First-principles data

| Compound | Space group | Case | Theory | Remark | Result |
|---|---|---|---|---|---|
| Ca3Ir2Zn3 intermetallic | Cmcm | (0 0 1) slab, 14.8 Å thin film | HSE06 hybrid DFT | doubtful: it includes the strain energy of another functional's geometry | surface energy per unit area 0.80 J m-2 |
| CoNi3Cu4 intermetallic | P4mm | - | r2SCAN meta-GGA | - | a 3.520 angstrom; c-axis lattice parameter 7.109 angstrom |
| Y5Ru4Ni intermetallic | P4/mmm | - | OFR2 | - | electronic density of states near the Fermi level (within about 0.2 eV) 0.567 states/eV per atom |
| RbCd4P2As | R-3m | - | HSE06 hybrid DFT | - | calculated widest band gap in the vicinity of the Fermi level 0.554 eV; calculated occupied-unoccupied gap 0.554 eV |
| V2Pt3Se5Te5 | P1 | neutral Pt self-interstitial, supercell size: 30 atoms | HSE06+D3(BJ) | - | electronic density of states near the Fermi level (within about 0.4 eV) 0.198 states/eV per atom; electron spin polarization in an energy window around EF 8.73 %; net spin magnetisation per cell 6.139 Bohr magnetons; maximum local spin moment 1.761 Bohr magnetons |
| barium palladium antimonide BaPd2Sb2 | - | (100)-cut slab, about 7 Å thick, with nickel in place of the outermost palladium | HSE06 hybrid DFT | - | calculated Eg 0.00 eV |
| SrCo2Ga2 intermetallic | I4/mmm | neutral Co on the Ga site, supercell size: 25 atoms | HSE03 | - | electronic density of states near the Fermi level (within about 0.4 eV) 0.378 states/eV per atom; electron spin polarization in an energy window around EF 3.98 %; net spin magnetisation per cell 17.91 Bohr magnetons; maximum local spin moment 1.924 Bohr magnetons |
| cesium rubidium cadmium antimonide CsRbCd2Sb2 | P4mm | Li-on-Cd substitution, 1 in every 8 substituted | r2SCAN meta-GGA | - | energy of substitution -0.49 eV |
| Y3Sc5N8 | Pm | neutral Y-on-Sc antisite (site 3 of 5), 32-atom cell | PBEsol0 | - | calculated widest band gap in the vicinity of the Fermi level 1.502 eV; calculated occupied-unoccupied gap 1.502 eV |
| SbSeCl | C2/m | 2D sheet, 1L | r²SCAN+D3(BJ)-ATM | - | cleavage energy Ecl 0.22 J m-2 |
| sodium barium niobium oxide NaBa3Nb2O9 | P-3m1 | N-on-O substitution (next to 2 Nb), 1 in every 18 substituted | DFT (PBEsol) | - | electronic density of states near the Fermi level (within about 0.4 eV) 0.446 states/eV per atom |
| SrAgIn2 intermetallic | R-3m | (11-20) slab, 4.7 Å thin film | r2SCAN meta-GGA | - | electronic density of states near the Fermi level (within about 0.2 eV) 0.840 states/eV per atom |
| Ti2NiAl intermetallic | P4/mmm | neutral Ni monovacancy, supercell size: 32 atoms | HSEsol | - | electronic density of states near the Fermi level (within about 0.4 eV) 0.761 states/eV per atom |
| Ca6O5F | C2/m | (010) surface, 5.1 Å film | HSE06 hybrid DFT | - | E_vac − EF 2.34 eV |
| Ti12In3Sn intermetallic | Pmmm | Cd-on-In substitution (site 1 of 2), 1 in every 6 substituted | r2SCAN meta-GGA | - | electronic density of states near the Fermi level (within about 0.4 eV) 1.339 states/eV per atom |
| titanium tantalum tungsten nitride TiTa2WN4 | P3m1 | Sb-on-Ta substitution (site 2 of 2), x_Sb = 25% | HSE06 hybrid DFT | - | electronic density of states near the Fermi level (within about 0.4 eV) 0.183 states/eV per atom |
| PtCoMn4 intermetallic | P21/m | - | DFT (PBEsol) | doubtful | Pt–neighbour distance averaged over the 12 closest atoms 2.564 angstrom |
| Ti5MoMn6 intermetallic | - | (001)-cut slab, thickness ≈ 12 Å, indexed as {110} in the underlying cubic cell, Nb substituted for the outermost Ti | r2SCAN meta-GGA | doubtful | E_vac − EF 4.45 eV |
| In3P2As | P1 | S substituting for P (site 1 of 3), 1 in 12 | r²SCAN+D4 | doubtful | energy of substitution -0.13 eV |
| CsAsH | C2/m | - | DFT (PBEsol) | without LO-TO splitting | highest optical phonon frequency at Γ 1940 1/cm |
| Zr2V3Ir intermetallic | P63/mmc | Hf-on-Zr substitution, x_Hf = 8.33% | HSE06 hybrid DFT | - | electronic density of states near the Fermi level (within about 0.4 eV) 0.613 states/eV per atom |
| Ni2H | P-3m1 | (10-11) surface, 9.6 Å film | HSE06 hybrid DFT | - | calculated Eg 0.00 eV |
| Hf2MoC2N | Imm2 | - | optB88-vdW | - | calculated Eg 0.00 eV |
| epsilon-Ni3N | - | neutral N self-interstitial, 24-site supercell, μ_N at the N-rich limit | HSE06 hybrid DFT | doubtful: it includes the strain energy of another functional's geometry | E_form 1.55 eV |